{"compound": "OH-terminated α-cristobalite SiO2(101) with 4.9 OH nm⁻² as single silanols", "system": "reaction Zr-O-H* + TiCl4 → Zr-O-TiCl3* + HCl (next cycle's ligand exchange; following O-H* + ZrCl4 → O-ZrCl3* + HCl and then O-ZrCl3* + H2O → O-ZrCl2(OH)* + HCl and then O-ZrCl2(OH)* + H2O → O-ZrCl(OH)2* + HCl and then O-ZrCl(OH)2* + H2O → O-Zr(OH)3* + HCl; the grafted Zr is bonded to one O and one OH of the surface), 1.63 nm² supercell", "method": "transition-state theory on rev-vdW-DF2//r2SCAN+rVV10", "remark": "r2SCAN+rVV10 missed its lab check on barriers; other bonds change too; the products lie above the transition state", "log10 of the reaction rate per free site (s⁻¹) from the gas phase at 1 Torr and 300 °C": 3.3, "log10 of the reaction rate per free site (s⁻¹) from the gas phase at 1 Torr and 400 °C": 3.0, "log10 surface reaction rate constant (s⁻¹, from the adsorbed state, 100 °C)": -0.8, "log10 surface reaction rate constant (s⁻¹, from the adsorbed state, 200 °C)": 2.0, "log10 surface reaction rate constant (s⁻¹, from the adsorbed state, 300 °C)": 3.8, "log10 surface reaction rate constant (s⁻¹, from the adsorbed state, 400 °C)": 5.1}